DFT results

crystal; symmetry; case; method; remark; result
C; Fd-3m; Mg_C–Sn_C, charge -1, spin 1/2, about C1 symmetry, nucleus: C with 4 C at 1.47 to 1.57 Å, 2.38 Å from the atom with the most spin; DD-PBE0 on HSE06 geometries; -; "A_iso(¹³C) 17.0 MHz; dipolar part of the ¹³C hyperfine interaction, (A∥ − A_iso)/2 1.29 MHz; local spin population from Voronoi analysis 0.014 electrons"
4H-CSi; -; Cl_C–N_i, 4H polytype, charge -1, spin 1/2, on the hexagonal site of C, about Cs symmetry, nucleus: C with 4 Si at 1.86 to 1.90 Å, 2.91 Å from the atom with the most spin, mean of 2 alike; PBEsol on HSE06 geometries; -; "A_iso(¹³C) 18.6 MHz; dipolar part of the ¹³C hyperfine interaction, (A∥ − A_iso)/2 1.42 MHz; local spin population from Voronoi analysis 0.027 electrons"
corundum (Al2O3); -; C_O–Y_Al, charge 0, spin 1, about C1 symmetry, nucleus: C with 3 Al at 1.93 to 2.10 Å and 1 Y at 2.35 Å, part of the defect and with the most spin; PBEsol on HSE06 geometries; -; "A_iso(¹³C) 34.7 MHz; dipolar part of the ¹³C hyperfine interaction, (A∥ − A_iso)/2 -32.5 MHz; local spin population from Voronoi analysis 1.393 electrons"
diamond-cubic Ge; Fd-3m; interstitial C, at the measured lattice, charge +1, spin 1/2, about C2v symmetry, nucleus: C with 3 Ge at 1.86 to 1.95 Å, part of the defect and with the most spin; r2SCAN on HSE06 geometries; in a test radical the isotropic part was over 25% off the all-electron value; "A_iso(¹³C) 154 MHz; dipolar part of the ¹³C hyperfine interaction, (A∥ − A_iso)/2 60.2 MHz"
c-BN; -; C_B–H_i, charge +1, spin 1/2, about C3v symmetry, nucleus: C with 1 H at 1.27 Å and 3 N at 1.44 Å, part of the defect and with the most spin; PBEsol on HSE06 geometries; -; "A_iso(¹³C) 96.4 MHz; dipolar part of the ¹³C hyperfine interaction, (A∥ − A_iso)/2 65.6 MHz; local spin population from Voronoi analysis 0.414 electrons"
zinc-blende AsGa; -; C_As–v_As, charge -1, spin 1/2, about C1 symmetry, nucleus: C with 4 Ga at 1.98 to 2.07 Å, part of the defect, 4.67 Å from the atom with the most spin; r2SCAN on HSE06 geometries; "this charge is never the stable one; in a test radical the isotropic part was over 25% off the all-electron value"; "A_iso(¹³C) 0.21 MHz; dipolar part of the ¹³C hyperfine interaction, (A∥ − A_iso)/2 0.33 MHz"
β-Ga2O3; -; C_O–Fe_Ga, charge +1, spin 2, on the Ga site with 6 O at a mean 2.00 Å and the O site with 3 Ga at a mean 1.87 Å, about Cs symmetry, nucleus: C with 1 O at 1.44 Å, 2 Ga at 1.99 Å and 1 Fe at 2.09 Å, part of the defect, 2.09 Å from the atom with the most spin; r2SCAN on HSE06 geometries; "may be spin-contaminated; in a test radical the isotropic part was over 25% off the all-electron value"; "A_iso(¹³C) -19.1 MHz; dipolar part of the ¹³C hyperfine interaction, (A∥ − A_iso)/2 -8.32 MHz"